Cu2 In1 O4 Sc1 (P3̄m1) (+3% equibiaxial strain in (0001)) was studied in DFT-r2SCAN, where its lattice constant a equals 3.364 Å, its lattice constant c equals 11.31 Å, its density equals 5.258 g/cm³, its mean distance to the nearest neighbour equals 1.914 Å, its shortest distance from Cu to its first shell of neighbours equals 1.817 Å and its longest distance from Cu to its first shell of neighbours equals 1.837 Å.

Within optB88-vdW, AuCu3-type YSn₃ (-1.2% axial strain in the [111] direction) is found to have a volume of 27.3 Å³/atom.